- Hg₃SeTe₂ in P3̄m1, #164, keeping the Cd₃SeTe₂ lattice: DFT-PBEsol mean NN distance 2.917 Å, mean Hg-site bond distance (CN = 6) 2.943 Å